Te hopping along Si³⁺-Si³⁺-SiH2(for O) at a Si(110)/SiO2 interface, model H (entry 10: Si-Si 2.32 Å, Si-O-Si 122°)
functional: PET-MAD (a learned potential)
total-energy change for the migration step: -0.868 eV
migration barrier: 2.12 eV

Zn diffusion along Si⁴⁺–O–Si⁴⁺ in a-SiO2 (model B, crossing 33, ∠Si–O–Si = 140°) at strain ε = +6.0%
functional: DFT-HSE06
total-energy change for the migration step: 0.107 eV
migration barrier: 2.91 eV

insertion BF + H3Si–SiH3 → H3Si–BF–SiH3
functional: MP2 (Psi4)
activation barrier for insertion: 112.88 kJ/mol
reaction energy ΔE: -145.78 kJ/mol
triplet energy of the inserting species relative to its singlet: 320.09 kJ/mol

P-doped Ir Σ3(112) grain boundary (interstitial site 1)
functional: LDA (SIESTA, on a learned potential's structure, single-ζ)
specific resistance γ_R: 0.6071 fΩ m²

B-doped Mo Σ17(410) grain boundary (structure II, interstitial sites 1 and 2 both occupied)
functional: PET-MAD (a learned potential)
segregation energy per point defect: -2.68 eV
grain boundary energy: -0.0245 J/m2
excess free volume: 0.458 angstrom

Si0.5Ge0.5 contacted by an amorphous Ti0.50(Si,Ge)0.50 film incorporating arsenic on silicon site 2 (adjacent to 4 Ti, 2 Ge and 1 Si, sample 21)
functional: r2SCAN (VASP, relaxed)
bulk-to-site segregation energy: -1.16 eV
ΔΦ_Bn: -0.00388 eV
extra volume due to the impurity atom: 3.98 Å^3

Al in a void of the film (site 2, with 1 Mo and 5 Si as neighbours) at a contact of amorphous Mo0.33Si0.67 on Si, sample 3
functional: DFT-r2SCAN
extra volume due to the impurity atom: 0.645 Å^3
residual energy after dopant removal: 0.00080 eV
absolute residual volume change after dopant removal: 0.11 Å^3

Se dopant occupying Si site 15 in the amorphous Ti0.50Si0.50 contact film on Si (wide sample 6, neighboring atoms: 7 Ti and 1 Si)
functional: PET-MAD (a learned potential, unrelaxed)
bulk-to-site segregation energy: -1.88 eV